[r2SCAN with spin–orbit coupling] LiIrAl2 (space group Fm-3m) (remark: not checked against measurements): Sharvin conductance per unit area through the (001) plane = 0.841 ×10¹⁵ S/m², Sharvin conductance per unit area through the (110) plane = 0.842 ×10¹⁵ S/m², Sharvin conductance per unit area through the (111) plane = 0.835 ×10¹⁵ S/m², average Sharvin conductance per unit area over all plane orientations = 0.842 ×10¹⁵ S/m²
[r2SCAN-D4//PBE0-D3(BJ)] gas-phase reaction Ta(NEt2)5 + H2S → Ta(NEt2)4(SH) + HNEt2 (remark: not checked against measurements): 298 K reaction enthalpy = -55.2 kJ/mol
[rev-vdW-DF2 with spin-orbit coupling] parallel-stacked bilayer H-MoTe2 (AbA BcB), out-of-plane pressure of 0.5 GPa, stacking labeled bottom to top, anions in uppercase (remark: not checked against measurements): energy difference between the two topmost valence bands at K = 81 meV, difference in mean electrostatic potential at the atomic sites (upper layer minus lower) = -62.7 mV
[HSE06] alpha-gallium(III) nitride, complex of interstitial F and interstitial F (F_i–F_i), charge -1, spin 1/2, about Cs symmetry, nucleus: N with 4 Ga at 1.92 to 1.97 Å, 2.76 Å from the atom with the most spin: integrated p spin density inside the atomic PAW sphere = 0.012 electrons
[transition-state theory on r2SCAN+rVV10] amorphous SiO2 with 4.1 OH per nm², reaction WF6 → WF5* + F* at a full inhibitor layer of (dimethylamino)trimethylsilane (bound by SiMe3(NMe2) + H* → SiC3H9* + C2H7N; 2.8 per nm²), less one molecule per cell,, 1.45 nm² cell, gas at 10 Pa (remark: not checked against measurements; an unconfirmed saddle; one patch of a glass that a learned potential made; the slab has a lower form; with estimated vibrations): log10 of the pre-exponential factor for the reaction from the adsorbed state in s⁻¹ at 400 °C = 10.6, log10 of the first-order rate constant for reaction of the adsorbed species, in s⁻¹, at 400 °C = 6.9
[r2SCAN-D4//ωB97X-D3(BJ)] dissociative electron attachment to gas-phase Sb(OH) giving Sb⁻ + OH (remark: not checked against measurements): thermochemical reaction threshold ΔE(0 K) = 1.96 eV
[HSE06-D3(BJ)//r2SCAN+rVV10] clean Ge(001)-2×1, strained by +1.5% in its plane, reaction BH3(g) → BH2* + H* (dissociative adsorption) at the two atoms of one dimer (bare Ge and bare Ge), 2.64 nm² cell (remark: r2SCAN+rVV10 missed its lab check on barriers): Ea (relative to the adsorbed state) = 0.15 eV, ETS − E(separated reactants) = -1.32 eV
[harmonic transition-state theory on optB88-vdW//rev-vdW-DF2] *CHCHCHCHCH + *O → *CHCHCHCHC + *OH on Ru(10-11) (remark: the same calculation in rev-vdW-DF2 missed its lab check on barriers): log10 of the forward reaction rate per site in s⁻¹ at unit coverages and 200 °C = 0.9, log10 of the forward reaction rate per site in s⁻¹ at unit coverages and 300 °C = 3.0, log10 of the forward reaction rate per site in s⁻¹ at unit coverages and 400 °C = 4.6, base-10 logarithm of the per-site reverse rate constant in s⁻¹ at 300 °C and unit coverages = 2.4
[LAK on r2SCAN+rVV10 geometries] 2H-WSe2 (P63/mmc) doped on the Se site to P/(P + Se) = 6.25% (2.0×10²¹ cm⁻³), layered crystal in bulk form, neutral dopant superlattice, r2SCAN+rVV10 cell parameters of the undoped host, SOC excluded (remark: not checked against measurements): energy of the conduction valley at 0.25 of the way from K to H relative to the band edge (undoped host) = 0.263 eV, change on doping in the energy of the conduction valley at 0.25 of the way from K to H relative to the band edge = -0.063 eV, depth of the valence valley at K below the valence band edge (undoped host) = 0.223 eV, change on doping in the depth of the valence valley at K below the valence band edge = 0.278 eV
[PBEsol] Ti-site co-substituted SrTiO3 perovskite (1 Zn + 2 Ta, 4-f.u. cell), lowest-energy configuration found, zero stress, space group P1, pseudocubic axes with a ≤ b ≤ c (remark: not checked against measurements): unit-cell dimension a = 3.961 Å, cell parameter along the b axis = 3.965 Å, c = 3.969 Å, V_cell/Z = 62.34 Å3, mean bridging-anion bond angle between neighbouring octahedra = 163.5 deg, maximum lattice angle deviation from 90° = 0.2 deg
[ωB97M-V//ωB97X-D3(BJ)] gas-phase dissociation GaMe2(NMe3) → GaMe2 + NMe3 (remark: not checked against measurements): 0 K bond dissociation energy = 0.72 eV
[r²SCAN] a-Ga-Zn-O (cation ratio Ga:Zn = 1:2), Ga atom (bonded to 4 O; 3.12 Å from the defect) at an O vacancy (charge +2; the missing O was bonded to 1 Ga and 2 Zn; nearest metals Zn at 2.5 Å, Zn at 2.5 Å, Ga at 2.9 Å, Ga at 3.1 Å and Ga at 3.4 Å) (remark: not checked against measurements; a learned potential made the glass; includes a lasting rearrangement of the glass; without the cell's charged background, about 0.2 eV higher per unit of positive charge; with the core hole its sign may differ): initial-state Ga 1s core-level binding energy shift relative to the Ga average in the defect-free film = 0.08 eV, ΔEB(Ga 1s, initial state) with respect to the same site in the defect-free cell = 0.05 eV
[r2SCAN+rVV10//rev-vdW-DF2] AlCl overlayer on CoAl(110) with both Al and Co exposed, in-plane cell area 0.91 nm² (remark: not checked against measurements; the slab's lower magnetic state isn't used): average E_ads at 1.1 adsorbates/nm², negative for exothermic adsorption = -3.54 eV, average E_ads at 6.6 adsorbates/nm², negative for exothermic adsorption = -3.69 eV, average E_ads at 7.7 adsorbates/nm², negative for exothermic adsorption = -3.67 eV, average E_ads at 8.8 adsorbates/nm², negative for exothermic adsorption = -3.57 eV, average E_ads at 9.9 adsorbates/nm², negative for exothermic adsorption = -3.30 eV
[RPBE ΔSCF on r2SCAN+rVV10 geometries] pristine rhodium (111) substrate, O atom (in CO; bonded to C; one of 2 alike) of reacted Mo(CO)6 (split into C4MoO4 (on Rh) and 2 × CO (on Rh)), surface coverage 1.01 nm⁻² (remark: not checked against measurements; other products may be lower): core-level shift (CLS) of O 1s, after addition of the surface's pre-adsorption work function, with respect to O bound to C in the free hexacarbonylmolybdenum(0) molecule = -4.30 eV
[r²SCAN] non-crystalline In–Ga–Zn oxide with [In]:[Ga]:[Zn] = 1:4:1, Zn atom (bonded to 4 O; 3.91 Å from the defect) at an O vacancy (charge 0; the missing O was bonded to 3 Ga; nearest metals Ga at 1.5 Å, Ga at 1.7 Å, Ga at 2.3 Å, Ga at 3.1 Å and Zn at 3.1 Å) (remark: not checked against measurements; a learned potential made the glass; with the core hole its sign may differ): initial-state Zn 1s core-level binding energy shift relative to the Zn average in the defect-free film = 0.30 eV, ΔEB(Zn 1s, initial state) with respect to the same site in the defect-free cell = 0.06 eV
[r2SCAN+rVV10] an α-In2Se3-type monolayer of In2Se3, at +1% biaxial strain, uniform polarization reversal at fixed lattice, starting with the fourfold metal below and sixfold above, s is the path length over all atoms (remark: not checked against measurements): energy relative to the start at s = 1.9 Å = 42.0 meV per 5-atom cell, energy relative to the start at s = 2.31 Å = 36.4 meV per 5-atom cell, energy relative to the start at s = 2.56 Å = 36.8 meV per 5-atom cell
[r2SCAN+rVV10] one Cu atom on substrate-free monolayer 1H-MoSe2 with a Mo-centred vacancy including three of its first-shell Se atoms (cut from the top face), transition state for permeation through the layer: energy penalty for distorting the sheet = 0.72 eV
[RPBE on rescaled r2SCAN geometries] vanadium disilicide (space group P6222), interstitial H (H_i), lowest-energy site, H referenced to gas-phase H2 (remark: not checked against measurements): solution energy without ZPE correction = 1.01 eV, zero-point-corrected dissolution energy (zero-point term from r²SCAN) = 1.10 eV
[r2SCAN molecular dynamics] pristine aluminum (100) surface, recoil ejection of Al from the surface, kick 25° from the outward normal at a random open azimuth to the Al atom, which has 8 Al-Al bonds to the surface and is outermost, 1.27 nm² cell at 0 K (remark: not checked against measurements): estimated kinetic energy remaining in the outward motion of Al once free of the surface, given a recoil of 5.666 eV = 0.03 eV, estimated kinetic energy remaining in the outward motion of Al once free of the surface, given a recoil of 5.978 eV = 0.35 eV, estimated kinetic energy remaining in the outward motion of Al once free of the surface, given a recoil of 6.817 eV = 1.11 eV
[r2SCAN+rVV10] Ca/Hf co-substituted wurtzite AlN with cation-site fractions of 16.7% Ca and 16.7% Hf, (0001)-oriented film at -1% biaxial strain, single Al32Ca8Hf8N48 special quasirandom structure, monodomain (remark: not checked against measurements): elastic constant C11 = 280 GPa, elastic constant C12 = 138 GPa, elastic constant C13 = 120 GPa, elastic constant C33 = 244 GPa, elastic constant C44 = 76 GPa
[CCSD(T)//ωB97X-D3(BJ)] the gas-phase dissociative ionization e⁻ + YCl3(NH3) → YCl3⁺ + NH3 + 2 e⁻ (remark: not checked against measurements): thermochemical reaction threshold ΔE(0 K) = 12.21 eV
[HSE06 ΔSCF on r2SCAN+rVV10 geometries] bare alpha-Al2O3 (0001), C atom (bonded to 2 F and 2 C; one of 4 alike) of intact adsorbed octafluorocyclobutane, surface coverage 0.73 nm⁻² (remark: not checked against measurements; less sure, as electrons probably drifted into a level that the hole pulls down): core-level C 1s binding-energy shift (relative to C bonded to 2 F and 2 C in gaseous C4F8) = -0.04 eV
[HSE06] β-gallia, complex of a N-for-O substitution and a N-for-O substitution (N_O–N_O), charge -1, spin 1/2, on the O site with 3 Ga at a mean 1.87 Å and the O site with 3 Ga at a mean 1.87 Å, about C2h symmetry, nucleus: N with 3 Ga at 1.85 to 1.90 Å, part of the defect and with the most spin, mean of 2 alike (remark: this charge is never the stable one): ¹⁴N Fermi contact hyperfine constant = 51.9 MHz, nitrogen-14 anisotropic hyperfine parameter (A∥ − a)/2 = 24.3 MHz, ¹⁴N quadrupole coupling constant e²qQ/h = 0.81 MHz, η_EFG = 0.53, spin-up minus spin-down electron count in the atom's Voronoi cell = 0.484 electrons, PAW-sphere s spin population of the atom = 0.024 electrons
[RPBE ΔSCF on r2SCAN+rVV10 geometries] Mo(110) with half a monolayer of O adsorbed at three-fold hollows in a (2×1) pattern, Si atom (bonded to 3 C and Cl) of intact adsorbed SiMe3Cl, surface coverage 0.89 nm⁻² (remark: not checked against measurements; at best metastable, as a reacted form is lower): ΔBE(Si 2p3/2) vs. Si bonded to 3 C and Cl in Me3SiCl(g) after adding Φ of the adsorbate-free surface = -0.56 eV
[ωB97M-V//ωB97X-D3(BJ)] gas-phase dissociation W(tBu)Cl5⁺ (rearranged) → W(tBu)Cl4 + Cl⁺ (remark: not checked against measurements): D(0 K) = 8.10 eV
[r2SCAN+rVV10] antipolar orthorhombic (Pbca) Hf0.5Zr0.5O2 doped with 6.25 cat.% Ge, 0 GPa, Hf15Zr15Ge2O64 quasirandom supercell, single configuration: unit-cell volume per cation site = 32.92 Å3
[HSE06-D3(BJ)//r2SCAN+rVV10] clean (110)-oriented GaP surface, reaction SiH4(g) → SiH3* + H* (dissociative adsorption; SiH3 goes to the P atom and H to the Ga atom) at two bonded surface atoms (bare Ga and bare P), in-plane supercell area of 1.25 nm² (remark: r2SCAN+rVV10 missed its lab check on barriers): forward barrier from the adsorbed state = 1.07 eV, barrier height measured from the separated reactants = 0.58 eV, ΔE‡_rev = 1.66 eV, overall Ea (max. rise from any state to a later state) = 1.07 eV
[r2SCAN+rVV10] Pt(001)/P4mm-KNbO3(001)/Pt(001) junction in short circuit, 17 cation planes thick, ending in KO, fcc Pt strained to fit the film, abrupt single-domain model, planes counted from the interface that the polarization points away from (remark: not checked against measurements): DOS at the Fermi level in cation layer 13 = 6.7e-06 per eV per cation, DOS at the Fermi level in cation layer 14 = 0.0037 per eV per cation, DOS at the Fermi level in cation layer 15 = 0.00018 per eV per cation, DOS at the Fermi level in cation layer 16 = 0.045 per eV per cation, DOS at the Fermi level in cation layer 17 = 0.019 per eV per cation
[transition-state theory on PBEsol] single Cu adatom on 2 ML pseudomorphic Ni/Cu(111) (remark: not checked against measurements; the added element's arrangement is assumed; only a scale, as the barrier is under 3 kT): hopping rate per path in the easiest direction at 25 °C = 1.3e+11 s⁻¹, hopping rate per path in the easiest direction at 100 °C = 2.3e+11 s⁻¹, hopping rate per path in the easiest direction at 250 °C = 4.3e+11 s⁻¹, hopping rate per path in the easiest direction at 400 °C = 6.1e+11 s⁻¹
[B2GP-PLYP-D3(BJ)//ωB97X-D3(BJ)] dissociative electron attachment to gas-phase GeH3F yielding F⁻ and GeH3 (remark: not checked against measurements): thermochemical reaction threshold ΔE(0 K) = 2.00 eV
[PBEsol on r2SCAN geometries] titanium mononitride (space group Fm-3m), interstitial Ag diffusion (remark: not checked against measurements): migration barrier in all three dimensions = 0.61 eV, dissolution energy of Ag at the rate-limiting saddle point (reference: bulk silver) = 13.17 eV
[transition-state theory on rev-vdW-DF2//r2SCAN+rVV10] amorphous Si3N4 with 4.3 NH2 and 4.3 NH per nm², reaction N-H* + MoO2Cl2 → N-MoO2Cl* + HCl at a full inhibitor layer of dichlorodimethylsilane (bound by SiMe2Cl2 + H* → SiC2H6Cl* + HCl; 2.6 per nm²), 1.16 nm² cell, gas at 10 Pa (remark: not checked against measurements; its edge-sharing tetrahedra may be unusually reactive; one patch of a glass that a learned potential made; the slab has a lower form; with estimated vibrations): Arrhenius Ea of the reaction from the adsorbed state at 400 °C = 1.23 eV, log10 of the first-order rate constant for reaction of the adsorbed species, in s⁻¹, at 400 °C = 4.0, log10(k_rev/s⁻¹) at 400 °C = 9.7, log10 of the probability of reaction per gas-surface collision at 400 °C = -10.8